DFT results

[r2SCAN] aluminium (space group Fm-3m), Ti_Al–Ti_Al defect pair, cell with 108 lattice sites, actual separation 4.96 Å, nominal site separation 4.88 Å, 2 mutual host neighbours (remark: this method missed its lab check on indium's pairs in Cu and Ag): binding energy (positive if they attract) = 0.008 eV
[rev-vdW-DF2] one Ti atom on substrate-free monolayer 1H-TaS2 with an isolated O_S point defect in the top S sublayer (remark: the same calculation in r2SCAN+rVV10 missed its lab check): binding energy (at its deepest site, against the free atom, positive if bound) = 7.01 eV, energy relative to the free atom (at the transition state for passing through) = -3.60 eV, energy relative to bulk Ti (at its deepest site) = -1.63 eV, energy relative to bulk Ti (at the transition state for passing through) = 1.78 eV, energy relative to an adatom on the pristine sheet (at its deepest site) = -0.43 eV, energy relative to an adatom on the pristine sheet (at the transition state for passing through) = 2.98 eV